Calculations on polar orthorhombic (Pca21) Hf0.5Zr0.5O2 with Ce on 12.5% of the cation sites ((001) film at -2% biaxial strain, one quasi-random Hf14Zr14Ce4O64 cell, single domain, axis 1 the long one and 3 along the polarization as counted from fluorite) with DFT (LDA) (remark: not checked against measurements) yield a piezoelectric constant d33,f of a clamped film (along its normal) of -2.50 pm/V. With r2SCAN+rVV10, we obtain for tetrakis(dimethylamido)hafnium adsorbed on a full inhibitor layer of (dimethylamino)trimethylsilane (bound by SiMe3(NMe2) → SiC5H14N* + ½ H2; 1.8 per nm²), less one molecule per cell, on bare Pt(111) (1.67 nm² cell) a shortest distance from the molecule's N to the surface's Pt of 2.10 Å, a shortest distance from the molecule's Hf to the surface's Pt of 2.73 Å, a height of the precursor's Hf above the undisturbed layer's top heavy atom of -2.4 Å and a net Bader charge of the adsorbed molecule of 0.53 e. With DFT-r2SCAN, we obtain for an O atom (of a hydroxyl; neighbours In at 2.24 Å (which has 6 O), In at 2.27 Å (6 O), In at 2.33 Å (6 O); H at 1.007 Å; 1.01 Å from the defect) at interstitial H (charge +1; as a hydroxyl; nearest metals Zn at 2.2 Å, In at 2.5 Å, In at 2.5 Å, Zn at 2.7 Å and In at 2.8 Å) in a-InZnO (In:Zn = 5:1) (remark: not checked against measurements; a learned potential made the glass; without the cell's charged background, about 0.2 eV higher per unit of positive charge; with the core hole its sign may differ) an initial-state O 1s binding-energy shift (relative to its element's mean in the defect-free film) of 0.61 eV and an initial-state O 1s binding-energy shift (relative to the same atom without the defect) of 0.98 eV. With ωB97M-V//ωB97X-D3(BJ), we obtain for the removal of CO from gaseous CoI(CO)3 to leave CoI(CO)2 (remark: not checked against measurements; a ground state's spin is unsure) a bond dissociation energy at 0 K of 0.85 eV. Calculations on the elementary step CCCCC* → CCC* + C2* on NiSi(111) with mixed Ni/Si termination with rev-vdW-DF2 (remark: this method missed its lab check; the surface itself rearranges) yield an activation barrier from the adsorbed reactant of 1.19 eV. Calculations on an O atom (bonded to 1 In and 2 Zn; 3.71 Å from the defect) at an O vacancy holding one H (charge -1; as H on metal; the missing O was bonded to 2 In and 2 Zn; nearest metals Zn at 1.8 Å, Zn at 1.9 Å, In at 2.1 Å, In at 2.5 Å and Zn at 3.6 Å) in amorphous In-Ga-Zn oxide (In:Ga:Zn = 4:2:3) with DFT-r2SCAN (remark: such values missed their lab check; a learned potential made the glass; it may ionize in a larger cell; metals trap two of the electrons, and in HSE06 such forms are almost never as stable as charge +1) yield a quadrupole coupling C_Q of ¹⁷O of 5.04 MHz and a field-gradient asymmetry η of 0.55. With HSE06 on r2SCAN geometries, we obtain for an O atom (bonded to 2 Ga and 1 Zn; 3.87 Å from the defect) at an O vacancy (charge 0; the missing O was bonded to 3 Ga; nearest metals Ga at 1.6 Å, Ga at 1.6 Å, Ga at 2.3 Å, Ga at 3.3 Å and Ga at 3.7 Å) in a-GaZnO (Ga:Zn = 5:1) (remark: such values missed their lab check; a learned potential made the glass) a quadrupole coupling C_Q of ¹⁷O of 4.37 MHz. With transition-state theory on ωB97M(2)//PBE0-D3(BJ), we obtain for the gas-phase reaction ZnH(NMe2) → Zn + HNMe2 (remark: not checked against measurements) a log10 of the high-pressure rate constant in s⁻¹ (200 °C) of -14.8, a log10 of the high-pressure rate constant in s⁻¹ (300 °C) of -9.9 and a log10 of the high-pressure rate constant in s⁻¹ (400 °C) of -6.4. Calculations on [Au(OH)2]⁻ in aqueous solution (linear geom., spin mult. 1) with B3LYP-D4/C-PCM with no outer waters yield a highest harmonic wavenumber of 3788 cm-1. Calculations on the band of the O-H stretch of OH bonded to two Al (the higher in wavenumber of 2 such; 2 modes per cell) at the reacting site before the step O-H* + O-HfCl3* → (O)2HfCl2* + HCl (earlier: HfCl4 binds at O-H and loses Cl as HCl) on hydroxylated α-Al2O3(0001), with 15.3 bridging OH per nm² (1.4 nm² cell) with r2SCAN+rVV10 (remark: not checked against measurements) yield an infrared intensity (per cell, field normal to the surface) of 30 km/mol. Calculations on the reaction H2(g) + Cl* → H* + HCl(g) (exchange with a surface group; the two bonds swap partners) at a surface Si atom on Cl-covered Si(001)-2×1, with one C atom just under the site (2.36 nm² cell) with transition-state theory on r2SCAN+rVV10 (remark: not checked against measurements) yield a log10 of the rate of crossing the barrier in s⁻¹ (from the gas at 1 Torr, per free site, 400 °C) of -10.4, a log10 of the rate of crossing the barrier in s⁻¹ (from the gas at 1 Torr, per free site, 600 °C) of -7.1, a log10 of the rate of crossing the barrier in s⁻¹ (from the gas at 1 Torr, per free site, 800 °C) of -5.0 and a log10 of the rate of crossing the barrier in s⁻¹ (from the gas at 1 Torr, per free site, 1000 °C) of -3.6. With r2SCAN with HSE06 band edges, we obtain for an interstitial Cr atom in rhombohedral barium metatitanate (μi = μi(pure element) for every species) (remark: a lower state may be missing; not checked against measurements) a formation energy with Fermi level in mid gap of 1.10 eV and a most stable charge with Fermi level in mid gap of 2 e. With ωB97M-V//PBE0-D3(BJ), we obtain for the gas-phase reaction LaH3 + H2O → LaH2(OH) + H2 (remark: not checked against measurements; the reactants first form a complex; the barrier from the reactants' complex may be much higher) an activation enthalpy at 298 K (one step, from separated reactants) of -95.2 kJ/mol, a Gibbs energy of activation at 298 K and 1 bar (one step, from separated reactants) of -57 kJ/mol, a Gibbs energy of activation at 500 K and 1 bar (one step, from separated reactants) of -31 kJ/mol and a Gibbs energy of activation at 700 K and 1 bar (one step, from separated reactants) of -5 kJ/mol. Calculations on interstitial H in amorphous In-Ga-Zn oxide (In:Ga:Zn = 1:1:2) (162-atom sample no. 1) with HSE06 + transition-state theory with r2SCAN prefactors (remark: a learned potential made the glass; the activation energy is too high, to judge by measurements) yield an activation energy of the defect's diffusivity (charge +1, 100 to 400 °C) of 1.20 eV and a log10 of the diffusivity's Arrhenius prefactor in cm²/s (charge +1, 100 to 400 °C) of -1.6. Calculations on the intermediate in the aqueous cleavage of the Si-Si bond of Si(SiH3)2(OH)-SiH3 (a cluster model of silicon) by HF2⁻ with NH4⁺ (3 further explicit waters, etchant at 1 mol/L, its parts already together, associative path; at this point: adduct) with B3LYP-D4/C-PCM yield a Si-Si distance (bond to the leaving group) of 2.345 Å, a Si-F distance (new bond) of 2.046 Å and an angle between the new bond and the bond to the leaving group of 83 degrees. Calculations on the removal of one surface atom as RuBr(g) on initially clean RuAl(110) after adsorption of 12.0 Br atoms per nm² (lateral cell area of 1.00 nm²) with r2SCAN+rVV10 (remark: not checked against measurements; a rebuilt layer, which a real surface needn't reach; an upper bound; r2SCAN+rVV10's magnetism here may be an artefact) yield a removal energy (at the easiest site found, with any ligands taken from the surface) of 6.56 eV. Calculations on the gas-phase reaction Al(acac)(CH3)2 → Al(CH3C(O)CHC(CH2)O)(CH3) + CH4 (acac: acetylacetonate) with rev-vdW-DF2//PBE0-D3(BJ) (remark: the same calculation in ωB97M-V missed its lab check on main-group barriers) yield an activation enthalpy at 298 K (one step) of 198.2 kJ/mol. Calculations on polar o-ZrO2 with 6.25% of the cations replaced by Sr and 3.12% of the O sites left vacant as compensation (zero stress, single Zr30Sr2O62 SQS, single domain, axis 1 ∥ long axis, axis 3 ∥ P (fluorite reference)) with DFT-HSE06 (remark: not checked against measurements) yield a piezoelectric constant e33 of -1.29 C/m², a piezoelectric constant e31 of -1.50 C/m², a piezoelectric constant e32 of -2.04 C/m², a piezoelectric constant e15 of -0.51 C/m² and a piezoelectric constant e24 of 0.47 C/m². With rev-vdW-DF2, we obtain for the reaction CH3N(C)CH3* → CH3N(C)CH2* + H* on Ru(0001) (remark: this method missed its lab check) an activation barrier from the adsorbed reactant of 0.83 eV. With DD-PBE0 on HSE06 geometries, we obtain for a Hf vacancy in hafnium(IV) oxide in Pca21, orthorhombic (charge -3, spin 1/2, about C1 symmetry, nucleus: Hf with 7 O at 2.00 to 2.27 Å, 2.12 Å from the atom with the most spin) (remark: this charge is never the stable one; the electron may be partly the host's own; the isotropic part lacks core polarization) an isotropic ¹⁷⁷Hf hyperfine coupling a of -21.8 MHz and an axial ¹⁷⁷Hf hyperfine coupling b (A∥ = a + 2b) of -0.69 MHz. With PBE0-D3(BJ)//ωB97X-D3(BJ), we obtain for the gas-phase dissociative electron attachment e⁻ + Mo(O)HCl → MoHCl + O⁻ (remark: not checked against measurements) a thermochemical threshold energy at 0 K of 5.04 eV. Calculations on the gas-phase reaction GaMe2(NH2) → GaMe(NH2) + Me with CCSD(T)//PBE0-D3(BJ) (remark: not checked against measurements) yield a bond dissociation enthalpy at 298 K of 324.4 kJ/mol. Calculations on La-doped wurtzite Al0.67Sc0.33N with La on 16.7% of cation sites ((0001) film, +3% biaxial strain, Al24Sc16La8N48 SQS cell, homogeneous polarization switching via the h-BN-like structure) with DFT (LDA) (remark: not checked against measurements) yield a switching barrier of 109.1 meV per formula unit, an energy of the reversed state relative to the start, with the dopants left in place of 9.5 meV per formula unit and a spontaneous polarization (half the charge switched along c) of 74.0 μC/cm². Calculations on MoO2Cl2 adsorbed on a full inhibitor layer of CF3COOH (bound by CF3COOH + OH* → C2O2F3* + H2O; 3.4 per nm²), less one molecule per cell, on amorphous SiO2 with 4.1 OH per nm² (1.45 nm² cell, gas at 10 Pa) with transition-state theory on ωB97M-V//r2SCAN+rVV10 (remark: not checked against measurements; one patch of a glass that a learned potential made; the slab has a lower form; with estimated vibrations) yield a log10 of the equilibrium fractional coverage by the intact molecule, ignoring reactions (400 °C) of -7.7.